Computed values

Compound  Symmetry  Case  Theory  Remark  Result
HCOOH-adsorbed hydroxylated m-ZrO2 (-111) surface, 4.5 bridging OH groups/nm²  -  adsorbed as the whole molecule, 0.75 per square nanometre  HSE06-D3//r2SCAN+rVV10  not checked against measurements; at best metastable, as a reacted form is lower in r2SCAN+rVV10; a bond of the surface opens  adsorption energy E_ads (negative = exothermic) -1.22 eV
monoclinic HfO2  P21/c  C on O's site, on the O site with 4 Hf neighbours at a mean 2.20 Å, net spin 0 μB at charge 0 and 1 μB at charge -1  HISS  one charge is never the lowest (negative U); a lower electronic state was found; such values missed their lab check  vertical photoionisation energy for electron release from charge state -1 5.23 eV
the gas-phase reaction ZnMe(OH) → Zn(OH) + Me  -  -  a collision-limit estimate on CCSD(T)//PBE0-D3(BJ)  not checked against measurements  upper bound on log10(k∞/s⁻¹) at 200 °C -18.9; upper bound on log10(k∞/s⁻¹) at 300 °C -12.6; upper bound on log10(k∞/s⁻¹) at 400 °C -8.1
gas-phase reaction GaCl2(StBu) → GaCl2(SH) + Me2C=CH2  -  -  PBE0-D3(BJ)  not checked against measurements  heat of reaction at 298 K (ΔH, negative if exothermic) 85.0 kJ/mol; molar reaction entropy Δ_rS_m at 298 K and 1 bar 190 J/(mol K)
amorphous In-Ga-Zn-O (In:Ga:Zn = 5:1:6)  -  Zn atom (bonded to 5 O; to 4 O without the defect; 2.45 Å from the defect) at interstitial H (charge -1; as a hydroxyl; nearest metals Zn at 2.4 Å, Zn at 2.5 Å, Zn at 2.5 Å, Ga at 2.7 Å and In at 2.8 Å)  HSE06 on r2SCAN geometries  such values missed their lab check; a learned potential made the glass; it may ionize in a larger cell; metals trap two of the electrons, and in HSE06 such forms are almost never as stable as charge +1; includes a lasting rearrangement of the glass  zinc-67 quadrupolar coupling C_Q 6.2 MHz
pseudomorphic Os overlayer on Cu(110)  -  -  rev-vdW-DF2  the same calculation in r2SCAN+rVV10 missed its lab check on wetting  energy cost per atom of growing monolayer 3 from strain-free bulk metal 0.87 eV
C substituting for Si close to the interface between SiO2 and 4H-SiC(1-100)  -  site coordinated to 4 C in the 4H-SiC layer, at a distance of 2.0 Å from interface 1  HSE06  one site in one model; one charge is only metastable; this method missed its lab check  vertical transition level for charge -2 to -1 above the VBM of 4H-SiC 2.63 eV; E_rel (q: -2 → -1, after the vertical transition) 0.89 eV; ΔQ (-1/-2) 1.5 amu^½ Å
gas-phase reaction GeCl(NH2)3 → GeCl(NH2)2 + NH2  -  -  r2SCAN-D4//PBE0-D3(BJ)  not checked against measurements  BDE at 298 K 336.2 kJ/mol
CH3 transfer from adsorbed Si(CH3)(OC(CF3)(CHC(CF3)(O))) to the Ir(111) surface leaving adsorbed SiOC(CF3)(CHC(CF3)(O))  -  -  r2SCAN+rVV10//rev-vdW-DF2  not checked against measurements  ΔrE for separately adsorbed species 0.71 eV
amorphous Al2O3 with 7.2 OH/nm²  -  MoO2Cl2 adsorbed on a full inhibitor layer of trichloro(propyl)silane (bound by Si(nPr)Cl3 + H* → SiC3H7Cl2* + HCl; 2.7 per nm²), supercell area of 1.11 nm²  transition-state theory on rev-vdW-DF2//r2SCAN+rVV10  not checked against measurements; one patch of a glass that a learned potential made; the slab has a lower form; with estimated vibrations  Arrhenius Ea for molecular desorption at 400 °C 0.47 eV; log10[k_des,mol (s⁻¹)] at 250 °C 11.8; log10[k_des,mol (s⁻¹)] at 400 °C 12.9
amorphous In-Ga-Zn-O (In:Ga:Zn = 1:2:1)  -  Zn atom (bonded to 5 O at 1.86 to 2.31 Å), melt-quench model no. 1, without defects  HSE06 on r2SCAN geometries  such values missed their lab check; a learned potential made the glass  zinc-67 quadrupolar coupling C_Q -28.5 MHz
zinc-blende Ge0.5Si0.5  -  lanthanum on the germanium site  DD-RSH-CAM  this method missed its lab check  maximum stable charge state, q_max 1 e; q_min (lowest stable charge state) -1 e